{"formula": "B2 rhodium aluminide", "case": "uniaxial strain ∥ [110]: -1%", "xc": "vdW-DF-cx", "lowest zone-centre optic mode frequency (negative when imaginary) [1/cm]": 283.5}
{"formula": "PtHg2Zn3", "sg": "P4/mmm", "xc": "SG4", "lowest zone-centre optic mode frequency (negative when imaginary) [1/cm]": 26.81}